Calculated properties

SrZn15Si16As16P16 (C2)
functional: r2SCANh
calculated energy band gap: 1.91 eV